amorphous phase of In-Ga-Zn-O with 1:1:2 cation stoichiometry, O atom (bonded to 1 Ga and 2 Zn; 2.84 Å from the defect) at an O vacancy holding two H (charge 0; as two H on metals; the missing O was bonded to 1 Ga and 2 Zn; nearest metals Ga at 1.9 Å, Zn at 1.9 Å, Zn at 2.1 Å, Zn at 3.1 Å and Ga at 3.3 Å) by r2SCAN (remark: such values missed their lab check; a learned potential made the glass) => NQCC C_Q for ¹⁷O -2.59 MHz, asymmetry parameter η of the electric field gradient tensor 0.42
a-Ga-Zn-O (cation ratio Ga:Zn = 1:5), O atom (bonded to 1 Ga and 2 Zn; 3.34 Å from the defect) at an O vacancy holding one H (charge -1; as H on metal; the missing O was bonded to 1 Ga and 3 Zn; nearest metals Zn at 1.6 Å, Zn at 2.2 Å, Zn at 2.2 Å, Ga at 2.3 Å and Zn at 3.3 Å) by r2SCAN (remark: such values missed their lab check; a learned potential made the glass; it may ionize in a larger cell; metals trap two of the electrons, and in HSE06 such forms are almost never as stable as charge +1) => NQCC C_Q for ¹⁷O 5.30 MHz, asymmetry parameter η of the electric field gradient tensor 0.56
a-Ga-Zn-O (cation ratio Ga:Zn = 1:1), O atom (bonded to 2 Ga and 2 Zn at 1.87 to 2.10 Å), pristine, quenched model 8 by r²SCAN with semicore states (remark: such values missed their lab check; a learned potential made the glass) => NQCC C_Q for ¹⁷O -1.97 MHz
amorphous In-Ga-Zn oxide (In:Ga:Zn = 1:3:6), O atom (bonded to 1 In, 1 Ga and 2 Zn; 3.07 Å from the defect) at an O vacancy holding one H (charge -1; as H on metal; the missing O was bonded to 1 Ga and 2 Zn; nearest metals Ga at 1.8 Å, Zn at 1.9 Å, Zn at 2.5 Å, Ga at 2.9 Å and Zn at 3.4 Å) by LAK on r²SCAN geometries (remark: such values missed their lab check; a learned potential made the glass; it may ionize in a larger cell; metals trap two of the electrons, and in HSE06 such forms are almost never as stable as charge +1) => NQCC C_Q for ¹⁷O -1.63 MHz
a-In-Ga-O (cation ratio In:Ga = 1:5), O atom (of a hydroxyl; neighbours Ga at 2.19 Å (which has 6 O), In at 2.25 Å (5 O), In at 2.31 Å (6 O); H at 0.971 Å; 0.97 Å from the defect) at interstitial H (charge +1; as a hydroxyl; nearest metals Ga at 2.5 Å, In at 2.6 Å, Ga at 2.6 Å, In at 2.6 Å and Ga at 2.7 Å) by HSE06 on r²SCAN geometries (remark: such values missed their lab check; a learned potential made the glass) => NQCC C_Q for ¹⁷O -6.09 MHz, asymmetry parameter η of the electric field gradient tensor 0.40
a-In-Zn-O (cation ratio In:Zn = 1:5), O atom (bonded to 4 Zn; 3.98 Å from the defect) at interstitial H (charge -1; as H on metal; nearest metals Zn at 1.7 Å, Zn at 1.8 Å, Zn at 2.2 Å, Zn at 2.7 Å and Zn at 2.7 Å) by LAK on r²SCAN geometries (remark: such values missed their lab check; a learned potential made the glass; usually not the lowest form at this charge) => NQCC C_Q for ¹⁷O -2.01 MHz
amorphous In-Ga oxide (In:Ga = 2:1), O atom (neighbours Ga at 1.88 Å (which has 4 O), In at 2.10 Å (5 O), In at 2.12 Å (5 O); 3.07 Å from the defect) at an O vacancy holding one H (charge -1; as H on metal; the missing O was bonded to 2 In and 1 Ga; nearest metals Ga at 1.9 Å, In at 2.2 Å, In at 2.3 Å, In at 3.0 Å and In at 3.6 Å) by HSE06 on r²SCAN geometries (remark: such values missed their lab check; a learned potential made the glass; it may ionize in a larger cell; metals trap two of the electrons, and in HSE06 such forms are almost never as stable as charge +1; includes a lasting rearrangement of the glass) => NQCC C_Q for ¹⁷O 4.57 MHz, asymmetry parameter η of the electric field gradient tensor 0.08
amorphous phase of In-Ga-Zn-O with 5:1:3 cation stoichiometry, O atom (bonded to 2 In and 2 Zn; 3.27 Å from the defect) at an O vacancy (charge +2; the missing O was bonded to 1 In and 3 Zn; nearest metals Zn at 2.2 Å, In at 2.2 Å, Zn at 2.3 Å, Zn at 2.3 Å and In at 2.8 Å) by r2SCAN (remark: such values missed their lab check; a learned potential made the glass) => NQCC C_Q for ¹⁷O -2.41 MHz, asymmetry parameter η of the electric field gradient tensor 0.87
a-In-Ga-O (cation ratio In:Ga = 1:1), O atom (bonded to 2 In and 1 Ga; 3.24 Å from the defect) (the lower in coupling of 2 such) at an O vacancy (charge +2; the missing O was bonded to 1 In and 2 Ga; nearest metals In at 2.4 Å, Ga at 2.9 Å, In at 3.3 Å, Ga at 3.4 Å and Ga at 3.5 Å) by r2SCAN (remark: such values missed their lab check; a learned potential made the glass; includes a lasting rearrangement of the glass) => NQCC C_Q for ¹⁷O 5.57 MHz, asymmetry parameter η of the electric field gradient tensor 0.53
amorphous phase of In-Ga-Zn-O with 1:1:4 cation stoichiometry, O atom (bonded to 4 Zn; 3.84 Å from the defect) at an O vacancy with one H 2.1 Å away (charge -1; as H on metal; the missing O was bonded to 1 Ga and 2 Zn; the metals nearest to the vacant site are Ga at 1.5 Å, Zn at 1.6 Å, Zn at 1.9 Å, Ga at 3.3 Å and Zn at 3.4 Å) by LAK on r²SCAN geometries (remark: such values missed their lab check; a learned potential made the glass; it may ionize in a larger cell; metals trap two of the electrons, and in HSE06 such forms are almost never as stable as charge +1) => NQCC C_Q for ¹⁷O -1.22 MHz
amorphous In-Zn oxide (In:Zn = 2:1), O atom (bonded to 3 In and 1 Zn; 3.31 Å from the defect) at an O vacancy holding one H (charge -1; as H on metal; the missing O was bonded to 3 In; nearest metals In at 1.9 Å, In at 2.0 Å, In at 2.7 Å, Zn at 3.0 Å and Zn at 3.1 Å) by r2SCAN (remark: such values missed their lab check; a learned potential made the glass; it may ionize in a larger cell; metals trap two of the electrons, and in HSE06 such forms are almost never as stable as charge +1) => NQCC C_Q for ¹⁷O 3.12 MHz, asymmetry parameter η of the electric field gradient tensor 0.51
a-In-Zn-O (cation ratio In:Zn = 1:1), O atom (bonded to 1 In and 3 Zn at 1.90 to 2.14 Å), pristine, quenched model 6 by LAK on r²SCAN geometries (remark: such values missed their lab check; a learned potential made the glass) => NQCC C_Q for ¹⁷O -1.53 MHz
a-InGaZnO₄, O atom (bonded to 1 Ga and 3 Zn; 2.44 Å from the defect) at an O vacancy with one H 3.5 Å away (charge -1; as H on metal; the missing O was bonded to 3 In and 1 Zn; the metals nearest to the vacant site are Zn at 1.5 Å, Zn at 1.7 Å, Zn at 1.8 Å, Zn at 2.4 Å and Zn at 3.2 Å) by HSE06 on r²SCAN geometries (remark: such values missed their lab check; a learned potential made the glass; metals trap two of the electrons, and in HSE06 such forms are almost never as stable as charge +1; includes a lasting rearrangement of the glass) => NQCC C_Q for ¹⁷O 3.40 MHz
a-In-Ga-O (cation ratio In:Ga = 3:1), O atom (bonded to 3 In and 1 Ga; 2.52 Å from the defect) at an O vacancy holding one H (charge -1; as H on metal; the missing O was bonded to 3 In and 1 Ga; nearest metals Ga at 1.7 Å, In at 1.9 Å, In at 2.4 Å, In at 2.5 Å and In at 3.6 Å) by r2SCAN (remark: such values missed their lab check; a learned potential made the glass; it may ionize in a larger cell; metals trap two of the electrons, and in HSE06 such forms are almost never as stable as charge +1; the sign means little, as η is near 1) => NQCC C_Q for ¹⁷O -3.06 MHz, asymmetry parameter η of the electric field gradient tensor 0.99
amorphous phase of In-Ga-Zn-O with 1:4:1 cation stoichiometry, O atom (bonded to 3 In; 3.13 Å from the defect) at interstitial H (charge +1; as a hydroxyl; nearest metals Zn at 2.4 Å, In at 2.7 Å, In at 2.8 Å, Zn at 2.9 Å and Ga at 3.2 Å) by LAK on r²SCAN geometries (remark: such values missed their lab check; a learned potential made the glass; the sign means little, as η is near 1) => NQCC C_Q for ¹⁷O -3.13 MHz
amorphous phase of In-Ga-Zn-O with 1:2:1 cation stoichiometry, O atom (bonded to 1 In, 1 Ga and 1 Zn; 3.90 Å from the defect) at interstitial H (charge +1; as a hydroxyl; nearest metals Ga at 2.4 Å, Ga at 2.5 Å, In at 2.6 Å, Ga at 2.7 Å and In at 3.0 Å) by r2SCAN (remark: such values missed their lab check; a learned potential made the glass) => NQCC C_Q for ¹⁷O 4.87 MHz, asymmetry parameter η of the electric field gradient tensor 0.20
amorphous Ga2O3, O atom (bonded to 3 Ga; 3.39 Å from the defect) at interstitial H (charge -1; as H on metal; nearest metals Ga at 1.6 Å, Ga at 1.8 Å, Ga at 2.8 Å, Ga at 2.9 Å and Ga at 3.0 Å) by HSE06 on r²SCAN geometries (remark: such values missed their lab check; a learned potential made the glass; usually not the lowest form at this charge) => NQCC C_Q for ¹⁷O 5.25 MHz
amorphous Ga-Zn oxide (Ga:Zn = 2:1), O atom (bonded to 2 Ga and 2 Zn; 2.87 Å from the defect) at an O vacancy (charge +2; the missing O was bonded to 3 Ga; nearest metals Ga at 2.3 Å, Ga at 2.4 Å, Ga at 2.7 Å, Zn at 2.9 Å and Ga at 3.1 Å) by r2SCAN (remark: such values missed their lab check; a learned potential made the glass; includes a lasting rearrangement of the glass) => NQCC C_Q for ¹⁷O 2.74 MHz, asymmetry parameter η of the electric field gradient tensor 0.05
a-Ga-Zn-O (cation ratio Ga:Zn = 1:2), O atom (bonded to 4 Zn; 2.80 Å from the defect) at an O vacancy holding one H (charge +1; as H on metal; the missing O was bonded to 1 Ga and 3 Zn; nearest metals Ga at 1.9 Å, Zn at 2.0 Å, Zn at 2.5 Å, Zn at 2.6 Å and Zn at 3.5 Å) by r2SCAN (remark: such values missed their lab check; a learned potential made the glass) => NQCC C_Q for ¹⁷O -1.79 MHz, asymmetry parameter η of the electric field gradient tensor 0.35
a-In-Zn-O (cation ratio In:Zn = 1:3), O atom (bonded to 1 In and 3 Zn; 3.91 Å from the defect) at interstitial H (charge -1; as H on metal; nearest metals Zn at 1.6 Å, Zn at 2.4 Å, Zn at 2.4 Å, Zn at 2.7 Å and Zn at 3.2 Å) by LAK on r²SCAN geometries (remark: such values missed their lab check; a learned potential made the glass; usually not the lowest form at this charge; includes a lasting rearrangement of the glass) => NQCC C_Q for ¹⁷O -2.52 MHz
amorphous In-Ga-Zn oxide (In:Ga:Zn = 3:1:1), O atom (bonded to 2 In, 1 Ga and 1 Zn; 3.17 Å from the defect) at an O vacancy (charge 0; the missing O was bonded to 4 In; nearest metals In at 1.8 Å, In at 1.9 Å, In at 2.3 Å, In at 2.8 Å and Zn at 3.8 Å) by HSE06 on r²SCAN geometries (remark: such values missed their lab check; a learned potential made the glass; the structure isn't a minimum in HSE06; includes a lasting rearrangement of the glass) => NQCC C_Q for ¹⁷O 1.69 MHz
amorphous phase of In-Ga-Zn-O with 4:1:1 cation stoichiometry, O atom (bonded to 4 In; to 3 In without the defect; 3.75 Å from the defect) at interstitial H (charge +1; as a hydroxyl; nearest metals Ga at 2.7 Å, Ga at 2.7 Å, In at 2.8 Å, In at 2.8 Å and In at 3.0 Å) by r2SCAN (remark: such values missed their lab check; a learned potential made the glass; the sign means little, as η is near 1) => NQCC C_Q for ¹⁷O -1.97 MHz, asymmetry parameter η of the electric field gradient tensor 0.95
amorphous phase of In-Ga-Zn-O with 10:1:1 cation stoichiometry, O atom (bonded to 4 In; 3.40 Å from the defect) at interstitial H (charge -1; as H on metal; nearest metals In at 1.8 Å, In at 2.8 Å, Zn at 2.9 Å, Ga at 3.2 Å and In at 3.2 Å) by LAK on r²SCAN geometries (remark: such values missed their lab check; a learned potential made the glass; usually not the lowest form at this charge; includes a lasting rearrangement of the glass) => NQCC C_Q for ¹⁷O -2.67 MHz
amorphous In-Ga-Zn oxide (In:Ga:Zn = 2:1:3), O atom (bonded to 2 In and 2 Zn; 2.54 Å from the defect) at two interstitial H from a split H2 (charge 0; as one H on metal and a hydroxyl; the metals nearest to either H are Zn at 1.7 Å, Zn at 1.8 Å, Zn at 2.2 Å, In at 2.6 Å and In at 2.8 Å) by LAK on r²SCAN geometries (remark: such values missed their lab check; a learned potential made the glass) => NQCC C_Q for ¹⁷O 1.89 MHz